Q: What does PBEsol on rescaled r2SCAN geometries give for (111) cleavage with Ag replacing Cu atoms at the fracture plane in Cu in Fm-3m, cubic (9.04 Ag per nm² or 1 per 2 primitive cells of the plane, neutral cell, cut between atomic planes 2.06 Å apart) (remark: the same calculation in r2SCAN missed its lab check)?
A: The change in relaxed ideal work of fracture per Ag atom (energy at the new surface minus that in the bulk, negative if embrittling) is -0.45 eV and the relative change in relaxed cleavage energy compared with the pristine crystal is -19.9 %.